Calculated properties

At the r2SCAN shifted to the HSE06 gap level, monoclinic Np1 O6 S1 (No. 14) shows an energy at which direct absorption first reaches 1 per micrometre of 3.43 eV, a calculated excess of the optical onset over the energy gap of 0.03 eV, an energy at which direct absorption first reaches 10 per micrometre of 4.22 eV, a direct absorption coefficient at 589 nm of 0.00 per μm and a limiting efficiency of a 0.5-micrometre-thick solar cell based on the direct absorption spectrum of 0.9 %.

According to r2SCAN+rVV10 shifted to the HSE06 gap, triclinic CH<sub>4</sub>O<sub>7</sub>P<sub>2</sub>Pu (No. 2) has an energy at which direct absorption first reaches 1 per micrometre of 3.32 eV, a calculated excess of the optical onset over the energy gap of 0.04 eV, an energy at which direct absorption first reaches 10 per micrometre of 4.58 eV, a direct absorption coefficient at 589 nm of 0.00 per μm and a limiting efficiency of a 0.5-micrometre-thick solar cell based on the direct absorption spectrum of 2.0 %.

At the r2SCAN+rVV10 shifted to the HSE06 gap level, monoclinic C<sub>8</sub>H<sub>12</sub>N<sub>6</sub>NiO<sub>6</sub> (No. 14) shows an energy at which direct absorption first reaches 1 per micrometre of 5.41 eV, a calculated excess of the optical onset over the energy gap of 0.19 eV, an energy at which direct absorption first reaches 10 per micrometre of 6.51 eV, a direct absorption coefficient at 589 nm of 0.00 per μm and a limiting efficiency of a 0.5-micrometre-thick solar cell based on the direct absorption spectrum of 0.0 %.

According to r2SCAN shifted to the HSE06 gap, orthorhombic Mg1 Nb1 O6 Ta1 (No. 18) has an energy at which direct absorption first reaches 1 per micrometre of 5.39 eV, a calculated excess of the optical onset over the energy gap of 0.05 eV, an energy at which direct absorption first reaches 10 per micrometre of 5.46 eV, a direct absorption coefficient at 589 nm of 0.00 per μm and a limiting efficiency of a 0.5-micrometre-thick solar cell based on the direct absorption spectrum of 0.0 %.

At the r2SCAN+rVV10 shifted to the HSE06 gap level, orthorhombic C<sub>11</sub>H<sub>10</sub>N<sub>4</sub>O (No. 41) shows an energy at which direct absorption first reaches 1 per micrometre of 4.17 eV, a calculated excess of the optical onset over the energy gap of 0.02 eV, an energy at which direct absorption first reaches 10 per micrometre of 4.22 eV, a direct absorption coefficient at 589 nm of 0.00 per μm and a limiting efficiency of a 0.5-micrometre-thick solar cell based on the direct absorption spectrum of 0.0 %.

According to r2SCAN+rVV10 shifted to the HSE06 gap, orthorhombic germanous oxide (No. 57) has an energy at which direct absorption first reaches 1 per micrometre of 3.64 eV, a calculated excess of the optical onset over the energy gap of 0.55 eV, an energy at which direct absorption first reaches 10 per micrometre of 4.05 eV, a direct absorption coefficient at 589 nm of 0.00 per μm and a limiting efficiency of a 0.5-micrometre-thick solar cell based on the direct absorption spectrum of 0.6 %.

At the r2SCAN+rVV10 shifted to the HSE06 gap level, monoclinic In1 K1 P2 S7 (No. 5) shows an energy at which direct absorption first reaches 1 per micrometre of 3.35 eV, a calculated excess of the optical onset over the energy gap of 0.18 eV, an energy at which direct absorption first reaches 10 per micrometre of 3.70 eV, a direct absorption coefficient at 589 nm of 0.00 per μm and a limiting efficiency of a 0.5-micrometre-thick solar cell based on the direct absorption spectrum of 2.1 %.

At the r2SCAN shifted to the HSE06 gap level, triclinic Al2 Ca4 Mg1 O14 Si3 (No. 1) shows an energy at which direct absorption first reaches 1 per micrometre of 6.54 eV, a calculated excess of the optical onset over the energy gap of 0.51 eV, an energy at which direct absorption first reaches 10 per micrometre of 7.43 eV, a direct absorption coefficient at 589 nm of 0.00 per μm and a limiting efficiency of a 0.5-micrometre-thick solar cell based on the direct absorption spectrum of 0.0 %.

According to r2SCAN shifted to the HSE06 gap, trigonal Ca1 O6 Sn1 Te1 (No. 163) has an energy at which direct absorption first reaches 1 per micrometre of 5.03 eV, a calculated excess of the optical onset over the energy gap of 0.41 eV, an energy at which direct absorption first reaches 10 per micrometre of 5.75 eV, a direct absorption coefficient at 589 nm of 0.00 per μm and a limiting efficiency of a 0.5-micrometre-thick solar cell based on the direct absorption spectrum of 0.0 %.

According to r2SCAN+rVV10 shifted to the HSE06 gap, CsSbCl4F2 (P42/m) has an energy at which direct absorption first reaches 1 per micrometre of 4.29 eV, a calculated excess of the optical onset over the energy gap of 0.60 eV, an energy at which direct absorption first reaches 10 per micrometre of 4.91 eV, a direct absorption coefficient at 589 nm of 0.00 per μm and a limiting efficiency of a 0.5-micrometre-thick solar cell based on the direct absorption spectrum of 0.0 %.

According to r2SCAN+rVV10 shifted to the HSE06 gap, orthorhombic Ni(IO<sub>3</sub>)<sub>2</sub>·2H<sub>2</sub>O (No. 61) has an energy at which direct absorption first reaches 1 per micrometre of 4.25 eV, a calculated excess of the optical onset over the energy gap of 0.43 eV, an energy at which direct absorption first reaches 10 per micrometre of 5.15 eV, a direct absorption coefficient at 589 nm of 0.00 per μm and a limiting efficiency of a 0.5-micrometre-thick solar cell based on the direct absorption spectrum of 0.0 %.

At the r2SCAN shifted to the HSE06 gap level, hexagonal Al1 Ce3 Mn1 S7 (No. 173) shows an energy at which direct absorption first reaches 1 per micrometre of 3.11 eV, a calculated excess of the optical onset over the energy gap of 0.07 eV, an energy at which direct absorption first reaches 10 per micrometre of 3.90 eV, a direct absorption coefficient at 589 nm of 0.00 per μm and a limiting efficiency of a 0.5-micrometre-thick solar cell based on the direct absorption spectrum of 2.5 %.

According to r2SCAN shifted to the HSE06 gap, CaLaAl3O7 (Cmm2) has an energy at which direct absorption first reaches 1 per micrometre of 6.28 eV, a calculated excess of the optical onset over the energy gap of 0.23 eV, an energy at which direct absorption first reaches 10 per micrometre of 6.85 eV, a direct absorption coefficient at 589 nm of 0.00 per μm and a limiting efficiency of a 0.5-micrometre-thick solar cell based on the direct absorption spectrum of 0.0 %.

At the r2SCAN+rVV10 shifted to the HSE06 gap level, triclinic C<sub>16</sub>H<sub>17</sub>N<sub>3</sub>O<sub>3</sub> (No. 2) shows an energy at which direct absorption first reaches 1 per micrometre of 4.56 eV, a calculated excess of the optical onset over the energy gap of 0.03 eV, an energy at which direct absorption first reaches 10 per micrometre of 4.59 eV, a direct absorption coefficient at 589 nm of 0.00 per μm and a limiting efficiency of a 0.5-micrometre-thick solar cell based on the direct absorption spectrum of 0.0 %.

At the r2SCAN+rVV10 shifted to the HSE06 gap level, C7H7NO6Sr (P-1) shows an energy at which direct absorption first reaches 1 per micrometre of 4.83 eV, a calculated excess of the optical onset over the energy gap of 0.06 eV, an energy at which direct absorption first reaches 10 per micrometre of 5.17 eV, a direct absorption coefficient at 589 nm of 0.00 per μm and a limiting efficiency of a 0.5-micrometre-thick solar cell based on the direct absorption spectrum of 0.0 %.

At the r2SCAN shifted to the HSE06 gap level, monoclinic gadolinium(III) iodate (No. 14) shows an energy at which direct absorption first reaches 1 per micrometre of 5.04 eV, a calculated excess of the optical onset over the energy gap of 0.13 eV, an energy at which direct absorption first reaches 10 per micrometre of 5.26 eV, a direct absorption coefficient at 589 nm of 0.00 per μm and a limiting efficiency of a 0.5-micrometre-thick solar cell based on the direct absorption spectrum of 0.0 %.

At the r2SCAN+rVV10 shifted to the HSE06 gap level, monoclinic C<sub>16</sub>H<sub>18</sub>ClNO<sub>2</sub> (No. 4) shows an energy at which direct absorption first reaches 1 per micrometre of 5.25 eV, a calculated excess of the optical onset over the energy gap of 0.00 eV, an energy at which direct absorption first reaches 10 per micrometre of 5.33 eV, a direct absorption coefficient at 589 nm of 0.00 per μm and a limiting efficiency of a 0.5-micrometre-thick solar cell based on the direct absorption spectrum of 0.0 %.

According to r2SCAN shifted to the HSE06 gap, monoclinic La1 O2 Se1 Y1 (No. 11) has an energy at which direct absorption first reaches 1 per micrometre of 3.87 eV, a calculated excess of the optical onset over the energy gap of 0.47 eV, an energy at which direct absorption first reaches 10 per micrometre of 4.31 eV, a direct absorption coefficient at 589 nm of 0.00 per μm and a limiting efficiency of a 0.5-micrometre-thick solar cell based on the direct absorption spectrum of 0.2 %.

According to r2SCAN+U shifted to the HSE06 gap, monoclinic Cs2 Mn1 Na1 O4 (No. 11) has an energy at which direct absorption first reaches 1 per micrometre of 3.65 eV, a calculated excess of the optical onset over the energy gap of 0.06 eV, an energy at which direct absorption first reaches 10 per micrometre of 3.74 eV, a direct absorption coefficient at 589 nm of 0.00 per μm and a limiting efficiency of a 0.5-micrometre-thick solar cell based on the direct absorption spectrum of 0.8 %.

At the r2SCAN+rVV10 shifted to the HSE06 gap level, monoclinic dialuminum triselenide (No. 14) shows an energy at which direct absorption first reaches 1 per micrometre of 3.64 eV, a calculated excess of the optical onset over the energy gap of 0.17 eV, an energy at which direct absorption first reaches 10 per micrometre of 4.01 eV, a direct absorption coefficient at 589 nm of 0.00 per μm and a limiting efficiency of a 0.5-micrometre-thick solar cell based on the direct absorption spectrum of 0.8 %.

At the r2SCAN+U shifted to the HSE06 gap level, K3Mg2MnF9 (P-3m1) shows an energy at which direct absorption first reaches 1 per micrometre of 8.57 eV, a calculated excess of the optical onset over the energy gap of 2.74 eV, an energy at which direct absorption first reaches 10 per micrometre of 9.50 eV, a direct absorption coefficient at 589 nm of 0.00 per μm and a limiting efficiency of a 0.5-micrometre-thick solar cell based on the direct absorption spectrum of 0.0 %.

According to r2SCAN+rVV10 shifted to the HSE06 gap, monoclinic Bi1 Rb1 S4 Si1 (No. 14) has an energy at which direct absorption first reaches 1 per micrometre of 3.03 eV, a calculated excess of the optical onset over the energy gap of 0.32 eV, an energy at which direct absorption first reaches 10 per micrometre of 3.43 eV, a direct absorption coefficient at 589 nm of 0.00 per μm and a limiting efficiency of a 0.5-micrometre-thick solar cell based on the direct absorption spectrum of 4.2 %.

At the r2SCAN+U shifted to the HSE06 gap level, orthorhombic iron orthotantalate (No. 30) shows an energy at which direct absorption first reaches 1 per micrometre of 3.83 eV, a calculated excess of the optical onset over the energy gap of 0.08 eV, an energy at which direct absorption first reaches 10 per micrometre of 4.01 eV, a direct absorption coefficient at 589 nm of 0.00 per μm and a limiting efficiency of a 0.5-micrometre-thick solar cell based on the direct absorption spectrum of 0.2 %.

At the r2SCAN+U shifted to the HSE06 gap level, trigonal Ca1 F9 Ni2 Rb3 (No. 164) shows an energy at which direct absorption first reaches 1 per micrometre of 6.82 eV, a calculated excess of the optical onset over the energy gap of 0.33 eV, an energy at which direct absorption first reaches 10 per micrometre of 6.87 eV, a direct absorption coefficient at 589 nm of 0.00 per μm and a limiting efficiency of a 0.5-micrometre-thick solar cell based on the direct absorption spectrum of 0.0 %.

At the r2SCAN+rVV10 shifted to the HSE06 gap level, monoclinic C<sub>3</sub>H<sub>6</sub>ClN<sub>3</sub> (No. 14) shows an energy at which direct absorption first reaches 1 per micrometre of 5.88 eV, a calculated excess of the optical onset over the energy gap of 0.10 eV, an energy at which direct absorption first reaches 10 per micrometre of 5.91 eV, a direct absorption coefficient at 589 nm of 0.00 per μm and a limiting efficiency of a 0.5-micrometre-thick solar cell based on the direct absorption spectrum of 0.0 %.

According to r2SCAN shifted to the HSE06 gap, NaNp2F7 (C2/m) has an energy at which direct absorption first reaches 1 per micrometre of 3.36 eV, a calculated excess of the optical onset over the energy gap of 0.00 eV, an energy at which direct absorption first reaches 10 per micrometre of 4.94 eV, a direct absorption coefficient at 589 nm of 0.00 per μm and a limiting efficiency of a 0.5-micrometre-thick solar cell based on the direct absorption spectrum of 1.7 %.

At the r2SCAN shifted to the HSE06 gap level, monoclinic Am1 Ca2 O6 Sb1 (No. 7) shows an energy at which direct absorption first reaches 1 per micrometre of 3.34 eV, a calculated excess of the optical onset over the energy gap of 0.06 eV, an energy at which direct absorption first reaches 10 per micrometre of 3.40 eV, a direct absorption coefficient at 589 nm of 0.00 per μm and a limiting efficiency of a 0.5-micrometre-thick solar cell based on the direct absorption spectrum of 1.6 %.

According to r2SCAN+U+rVV10 shifted to the HSE06 gap, monoclinic ordered K<sub>0.5</sub>Li<sub>0.5</sub>FeCl<sub>4</sub> (No. 12) has an energy at which direct absorption first reaches 1 per micrometre of 3.62 eV, a calculated excess of the optical onset over the energy gap of 0.08 eV, an energy at which direct absorption first reaches 10 per micrometre of 3.83 eV, a direct absorption coefficient at 589 nm of 0.00 per μm and a limiting efficiency of a 0.5-micrometre-thick solar cell based on the direct absorption spectrum of 0.8 %.

At the r2SCAN shifted to the HSE06 gap level, orthorhombic Ag1 F8 Li2 Pb1 (No. 65) shows an energy at which direct absorption first reaches 1 per micrometre of 3.08 eV, a calculated excess of the optical onset over the energy gap of 0.02 eV, an energy at which direct absorption first reaches 10 per micrometre of 3.08 eV, a direct absorption coefficient at 589 nm of 0.00 per μm and a limiting efficiency of a 0.5-micrometre-thick solar cell based on the direct absorption spectrum of 1.4 %.

At the r2SCAN+rVV10 shifted to the HSE06 gap level, rhombohedral Cl1 H1 I1 Np1 (No. 160) shows an energy at which direct absorption first reaches 1 per micrometre of 3.46 eV, a calculated excess of the optical onset over the energy gap of 0.00 eV, an energy at which direct absorption first reaches 10 per micrometre of 3.47 eV, a direct absorption coefficient at 589 nm of 0.00 per μm and a limiting efficiency of a 0.5-micrometre-thick solar cell based on the direct absorption spectrum of 1.4 %.

At the r2SCAN+U shifted to the HSE06 gap level, orthorhombic Mn3 O6 V1 (No. 36) shows an energy at which direct absorption first reaches 1 per micrometre of 3.08 eV, a calculated excess of the optical onset over the energy gap of 0.11 eV, an energy at which direct absorption first reaches 10 per micrometre of 3.56 eV, a direct absorption coefficient at 589 nm of 0.00 per μm and a limiting efficiency of a 0.5-micrometre-thick solar cell based on the direct absorption spectrum of 3.1 %.

At the r2SCAN+U+rVV10 shifted to the HSE06 gap level, SrCoCl4 (I41/a) shows an energy at which direct absorption first reaches 1 per micrometre of 4.78 eV, a calculated excess of the optical onset over the energy gap of 0.00 eV, an energy at which direct absorption first reaches 10 per micrometre of 4.82 eV, a direct absorption coefficient at 589 nm of 0.00 per μm and a limiting efficiency of a 0.5-micrometre-thick solar cell based on the direct absorption spectrum of 0.0 %.